Computed values

* Sc4N3 (space group R-3m, #166): r2SCAN meta-GGA calculated band gap Eg 0.00 eV
* Ag14As (space group C2/m, #12): r2SCAN meta-GGA calculated band gap Eg 0.00 eV
* Ge2Sb2Se5 (space group P-3m1, #164): HSE06 hybrid DFT calculated band gap Eg 0.51 eV
* Ag2CdSn3Se2S6 (space group R-3m): G0W0 with spin-orbit coupling calculated band gap Eg 1.25 eV
* PbS (space group Pnma, #62): HSE06 hybrid DFT calculated band gap Eg 1.69 eV; vs observed: PbS (Fm-3m): band gap 0.42 eV (300 K)
* Ba4Pt2HfTiO12 (space group R-3m, #166): HSE06 hybrid DFT calculated band gap Eg 2.96 eV
* Sr3Si2O7 (space group P21/c): HSE06 hybrid DFT calculated band gap Eg 5.85 eV
* spinel CoRh2O4: r²SCAN+U calculated band gap Eg 1.28 eV
* K3Si2As3 (space group Cm, #8), non-spin-polarized: r²SCAN+rVV10 calculated band gap Eg 1.79 eV
* Hg2GeTe2Se2 (space group C2, #5): HSE06 hybrid DFT calculated band gap Eg 0.73 eV
* LiSbTe2 (space group P-3m1, #164): HSE06 hybrid DFT calculated band gap Eg 1.00 eV
* Sc2GeO5 (space group Cmcm, #63): r2SCAN meta-GGA calculated band gap Eg 3.89 eV
* Ti3P2SI (space group P3m1, #156): HSE06 hybrid DFT calculated band gap Eg 0.00 eV
* Na9Al3Sb2As4 (space group Ibam, #72): HSE06 hybrid DFT calculated band gap Eg 1.57 eV
* Li2BiSbS4 (space group Pmn21, #31): HSE06 hybrid DFT calculated band gap Eg 2.28 eV
* La16Rh15In8C (space group Imm2): r2SCAN meta-GGA calculated band gap Eg 0.00 eV
* Rb3Zr2I7 (space group P2/m, #10): r²SCAN+rVV10 calculated band gap Eg 0.48 eV
* ScTaCo2Sb2 (space group I-42d, #122): r2SCAN meta-GGA calculated band gap Eg 1.22 eV
* K11Zr24N36 (space group P-31m, #162): r2SCAN meta-GGA calculated band gap Eg 0.00 eV
* Cs4Ge9 (space group I4mm, #107): HSE06 hybrid DFT calculated band gap Eg 2.04 eV
* CsTh6Al7Ge2Si9 (space group P-6m2, #187): r2SCAN meta-GGA calculated band gap Eg 0.00 eV
* Pb2Sb3O9Br (space group P-3, #147), start: r²SCAN: GW (G0W0@r²SCAN) calculated band gap Eg 3.79 eV
* Sc2Si2Te3Se2S (space group P1, #1): HSE06 hybrid DFT calculated band gap Eg 1.70 eV
* La2HfO5 (space group Pnma): HSE06 hybrid DFT calculated band gap Eg 5.29 eV
* KCa13Sb7 (space group P4/nmm, #129): r²SCAN+rVV10 calculated band gap Eg 0.13 eV
* Zr12Ge5C8 (space group P-62m, #189): r2SCAN meta-GGA calculated band gap Eg 0.00 eV
* Tl12Si5O16 (space group I-43m, #217): r2SCAN meta-GGA calculated band gap Eg 1.84 eV
* Zn4GeTe5 (space group P3m1): DD-RSH-CAM with spin-orbit coupling calculated band gap Eg 1.59 eV
* RbCoSe2 (space group C2/c, #15): HSE06 hybrid DFT calculated band gap Eg 1.38 eV
* Ni8Cu3Ga4Sn2Ge2 (space group R-3m, #166): r2SCAN meta-GGA calculated band gap Eg 0.00 eV
* AcIrSe3 (space group Pnma, #62): HSE06 hybrid DFT calculated band gap Eg 1.19 eV
* Gd2O5 (space group C2/m, #12): r²SCAN+rVV10 calculated band gap Eg 0.91 eV